Computed values

According to scalar-relativistic MP2, an isolated pair of neutral N and Cl atoms (lowest electronic state found, classical scattering by the repulsive part of the potential, by centre-of-mass energy) (remark: not checked against measurements) has a σMT(E = 100 eV) of 2.01 Å², a σMT(E = 300 eV) of 1.14 Å², a σMT(E = 1000 eV) of 0.464 Å² and a σMT(E = 3000 eV) of 0.182 Å².
At the scalar-relativistic ωB97M-V level, the In–Hg pair (neutral atoms, isolated) (lowest electronic state obtained, classical binary collision, repulsive part of the potential only, energy in the centre-of-mass frame) (remark: not checked against measurements) shows a σMT(E = 100 eV) of 5.88 Å², a σMT(E = 300 eV) of 3.85 Å², a σMT(E = 1000 eV) of 2.21 Å² and a σMT(E = 3000 eV) of 1.24 Å².
At the scalar-relativistic LDA level, an isolated pair of neutral Mn and Br atoms (lowest electronic state found, classical scattering by the repulsive part of the potential, by centre-of-mass energy) (remark: not checked against measurements) shows a σMT(E = 100 eV) of 3.78 Å², a σMT(E = 300 eV) of 2.36 Å², a σMT(E = 1000 eV) of 1.25 Å² and a σMT(E = 3000 eV) of 0.622 Å².
According to scalar-relativistic MP2, an isolated pair of neutral Cu and As atoms (lowest electronic state found, classical scattering by the repulsive part of the potential, by centre-of-mass energy) (remark: not checked against measurements) has a σMT(E = 100 eV) of 3.59 Å² and a σMT(E = 300 eV) of 2.31 Å².
At the scalar-relativistic ωB97M-V level, the S–In pair (neutral atoms, isolated) (lowest electronic state obtained, classical binary collision, repulsive part of the potential only, energy in the centre-of-mass frame) (remark: not checked against measurements; the basis may hold a barely bound electron too tightly) shows a σMT(E = 3000 eV) of 0.623 Å².
According to scalar-relativistic MP2, the K–Au pair (neutral atoms, isolated) (lowest electronic state obtained, classical binary collision, repulsive part of the potential only, energy in the centre-of-mass frame) (remark: not checked against measurements; less sure, as one determinant describes the pair poorly) has a σMT(E = 3000 eV) of 0.794 Å².
At the scalar-relativistic Hartree-Fock level, the Ca–Hg pair (neutral atoms, isolated) (lowest electronic state obtained, classical binary collision, repulsive part of the potential only, energy in the centre-of-mass frame) (remark: not checked against measurements) shows a σMT(E = 100 eV) of 4.76 Å², a σMT(E = 300 eV) of 2.88 Å², a σMT(E = 1000 eV) of 1.57 Å² and a σMT(E = 3000 eV) of 0.824 Å².
At the scalar-relativistic PBE0 level, the Se–Rb pair (neutral atoms, isolated) (lowest electronic state obtained, classical binary collision, repulsive part of the potential only, energy in the centre-of-mass frame) (remark: not checked against measurements) shows a σMT(E = 100 eV) of 4.67 Å², a σMT(E = 300 eV) of 2.80 Å², a σMT(E = 1000 eV) of 1.47 Å² and a σMT(E = 3000 eV) of 0.773 Å².
At the scalar-relativistic LDA level, the Fe–Ge pair (neutral atoms, isolated) (lowest electronic state obtained, classical binary collision, repulsive part of the potential only, energy in the centre-of-mass frame) (remark: not checked against measurements) shows a σMT(E = 100 eV) of 3.52 Å², a σMT(E = 300 eV) of 2.23 Å², a σMT(E = 1000 eV) of 1.16 Å² and a σMT(E = 3000 eV) of 0.593 Å².
At the scalar-relativistic ωB97M-V level, the Rh–Ta pair (neutral atoms, isolated) (lowest electronic state obtained, classical binary collision, repulsive part of the potential only, energy in the centre-of-mass frame) (remark: not checked against measurements) shows a σMT(E = 100 eV) of 4.71 Å², a σMT(E = 300 eV) of 3.21 Å², a σMT(E = 1000 eV) of 1.93 Å² and a σMT(E = 3000 eV) of 1.09 Å².
According to scalar-relativistic PBE0, an isolated pair of neutral C and Sr atoms (lowest electronic state found, classical scattering by the repulsive part of the potential, by centre-of-mass energy) (remark: not checked against measurements) has a σMT(E = 100 eV) of 2.52 Å², a σMT(E = 300 eV) of 1.45 Å², a σMT(E = 1000 eV) of 0.655 Å² and a σMT(E = 3000 eV) of 0.280 Å².
According to scalar-relativistic LDA, the He–Cu pair (neutral atoms, isolated) (lowest electronic state obtained, classical binary collision, repulsive part of the potential only, energy in the centre-of-mass frame) (remark: not checked against measurements) has a σMT(E = 100 eV) of 1.14 Å², a σMT(E = 300 eV) of 0.558 Å², a σMT(E = 1000 eV) of 0.225 Å² and a σMT(E = 3000 eV) of 0.0811 Å².
At the scalar-relativistic ωB97M-V level, the Al–Ag pair (neutral atoms, isolated) (lowest electronic state obtained, classical binary collision, repulsive part of the potential only, energy in the centre-of-mass frame) (remark: not checked against measurements) shows a σMT(E = 100 eV) of 3.67 Å², a σMT(E = 300 eV) of 2.25 Å², a σMT(E = 1000 eV) of 1.12 Å² and a σMT(E = 3000 eV) of 0.536 Å².
According to scalar-relativistic MP2, the Y–Bi pair (neutral atoms, isolated) (lowest electronic state obtained, classical binary collision, repulsive part of the potential only, energy in the centre-of-mass frame) (remark: not checked against measurements; less sure, as one determinant describes the pair poorly) has a σMT(E = 100 eV) of 5.97 Å², a σMT(E = 300 eV) of 3.73 Å², a σMT(E = 1000 eV) of 2.09 Å² and a σMT(E = 3000 eV) of 1.15 Å².
According to scalar-relativistic CCSD(T), an isolated pair of neutral Na and Sb atoms (lowest electronic state found, classical scattering by the repulsive part of the potential, by centre-of-mass energy) (remark: not checked against measurements) has a σMT(E = 100 eV) of 3.63 Å², a σMT(E = 300 eV) of 2.20 Å², a σMT(E = 1000 eV) of 1.08 Å² and a σMT(E = 3000 eV) of 0.508 Å².
According to scalar-relativistic LDA, the Cs–Hg pair (neutral atoms, isolated) (lowest electronic state obtained, classical binary collision, repulsive part of the potential only, energy in the centre-of-mass frame) (remark: not checked against measurements) has a σMT(E = 100 eV) of 6.07 Å², a σMT(E = 300 eV) of 3.96 Å², a σMT(E = 1000 eV) of 2.32 Å² and a σMT(E = 3000 eV) of 1.30 Å².
According to scalar-relativistic PBE0, the Re–Bi pair (neutral atoms, isolated) (lowest electronic state obtained, classical binary collision, repulsive part of the potential only, energy in the centre-of-mass frame) (remark: not checked against measurements) has a σMT(E = 100 eV) of 6.13 Å², a σMT(E = 300 eV) of 4.01 Å², a σMT(E = 1000 eV) of 2.35 Å² and a σMT(E = 3000 eV) of 1.36 Å².
At the scalar-relativistic PBE0 level, an isolated pair of neutral Al and Si atoms (lowest electronic state found, classical scattering by the repulsive part of the potential, by centre-of-mass energy) (remark: not checked against measurements) shows a σMT(E = 100 eV) of 2.66 Å², a σMT(E = 300 eV) of 1.42 Å², a σMT(E = 1000 eV) of 0.643 Å² and a σMT(E = 3000 eV) of 0.253 Å².
According to scalar-relativistic MP2, an isolated pair of neutral P and Br atoms (lowest electronic state found, classical scattering by the repulsive part of the potential, by centre-of-mass energy) (remark: not checked against measurements) has a σMT(E = 100 eV) of 3.76 Å², a σMT(E = 300 eV) of 2.15 Å² and a σMT(E = 1000 eV) of 1.05 Å².
According to scalar-relativistic LDA, an isolated pair of neutral Ni and Tl atoms (lowest electronic state found, classical scattering by the repulsive part of the potential, by centre-of-mass energy) (remark: not checked against measurements) has a σMT(E = 100 eV) of 4.62 Å², a σMT(E = 300 eV) of 2.97 Å², a σMT(E = 1000 eV) of 1.67 Å² and a σMT(E = 3000 eV) of 0.933 Å².
At the scalar-relativistic ωB97M-V level, an isolated pair of neutral Li and Sr atoms (lowest electronic state found, classical scattering by the repulsive part of the potential, by centre-of-mass energy) (remark: not checked against measurements) shows a σMT(E = 100 eV) of 2.15 Å², a σMT(E = 300 eV) of 1.04 Å², a σMT(E = 1000 eV) of 0.421 Å² and a σMT(E = 3000 eV) of 0.152 Å².
According to scalar-relativistic PBE0, the B–V pair (neutral atoms, isolated) (lowest electronic state obtained, classical binary collision, repulsive part of the potential only, energy in the centre-of-mass frame) (remark: not checked against measurements) has a σMT(E = 100 eV) of 1.80 Å², a σMT(E = 300 eV) of 1.01 Å², a σMT(E = 1000 eV) of 0.422 Å² and a σMT(E = 3000 eV) of 0.166 Å².
At the scalar-relativistic MP2 level, an isolated pair of neutral Kr and Mo atoms (lowest electronic state found, classical scattering by the repulsive part of the potential, by centre-of-mass energy) (remark: not checked against measurements; less sure, as one determinant describes the pair poorly) shows a σMT(E = 100 eV) of 4.88 Å², a σMT(E = 300 eV) of 3.04 Å², a σMT(E = 1000 eV) of 1.61 Å² and a σMT(E = 3000 eV) of 0.842 Å².
According to scalar-relativistic LDA, the Mn–Ir pair (neutral atoms, isolated) (lowest electronic state obtained, classical binary collision, repulsive part of the potential only, energy in the centre-of-mass frame) (remark: not checked against measurements) has a σMT(E = 100 eV) of 3.94 Å², a σMT(E = 300 eV) of 2.64 Å², a σMT(E = 1000 eV) of 1.55 Å² and a σMT(E = 3000 eV) of 0.863 Å².
According to scalar-relativistic CCSD(T), the Pd–Hg pair (neutral atoms, isolated) (lowest electronic state obtained, classical binary collision, repulsive part of the potential only, energy in the centre-of-mass frame) (remark: not checked against measurements) has a σMT(E = 100 eV) of 5.67 Å² and a σMT(E = 300 eV) of 3.69 Å².
According to scalar-relativistic LDA, the Rb–Tl pair (neutral atoms, isolated) (lowest electronic state obtained, classical binary collision, repulsive part of the potential only, energy in the centre-of-mass frame) (remark: not checked against measurements) has a σMT(E = 100 eV) of 5.51 Å², a σMT(E = 300 eV) of 3.48 Å², a σMT(E = 1000 eV) of 1.99 Å² and a σMT(E = 3000 eV) of 1.09 Å².
At the scalar-relativistic ωB97M-V level, the F–Se pair (neutral atoms, isolated) (lowest electronic state obtained, classical binary collision, repulsive part of the potential only, energy in the centre-of-mass frame) (remark: not checked against measurements) shows a σMT(E = 100 eV) of 2.58 Å², a σMT(E = 300 eV) of 1.59 Å², a σMT(E = 1000 eV) of 0.754 Å² and a σMT(E = 3000 eV) of 0.339 Å².
According to scalar-relativistic ωB97M-V, the Sn–Te pair (neutral atoms, isolated) (lowest electronic state obtained, classical binary collision, repulsive part of the potential only, energy in the centre-of-mass frame) (remark: not checked against measurements) has a σMT(E = 100 eV) of 5.64 Å², a σMT(E = 300 eV) of 3.68 Å², a σMT(E = 1000 eV) of 2.10 Å² and a σMT(E = 3000 eV) of 1.13 Å².
According to scalar-relativistic LDA, the Cl–Ga pair (neutral atoms, isolated) (lowest electronic state obtained, classical binary collision, repulsive part of the potential only, energy in the centre-of-mass frame) (remark: not checked against measurements) has a σMT(E = 100 eV) of 3.30 Å², a σMT(E = 300 eV) of 1.93 Å², a σMT(E = 1000 eV) of 1.00 Å² and a σMT(E = 3000 eV) of 0.481 Å².
At the scalar-relativistic r2SCAN level, the Ga–W pair (neutral atoms, isolated) (lowest electronic state obtained, classical binary collision, repulsive part of the potential only, energy in the centre-of-mass frame) (remark: not checked against measurements) shows a σMT(E = 100 eV) of 4.49 Å², a σMT(E = 300 eV) of 2.87 Å², a σMT(E = 1000 eV) of 1.64 Å² and a σMT(E = 3000 eV) of 0.924 Å².
According to scalar-relativistic MP2, the Br–Pd pair (neutral atoms, isolated) (lowest electronic state obtained, classical binary collision, repulsive part of the potential only, energy in the centre-of-mass frame) (remark: not checked against measurements) has a σMT(E = 100 eV) of 4.49 Å², a σMT(E = 300 eV) of 2.95 Å² and a σMT(E = 1000 eV) of 1.65 Å².
At the scalar-relativistic LDA level, the B–Cl pair (neutral atoms, isolated) (lowest electronic state obtained, classical binary collision, repulsive part of the potential only, energy in the centre-of-mass frame) (remark: not checked against measurements) shows a σMT(E = 100 eV) of 1.93 Å², a σMT(E = 300 eV) of 0.948 Å², a σMT(E = 1000 eV) of 0.376 Å² and a σMT(E = 3000 eV) of 0.137 Å².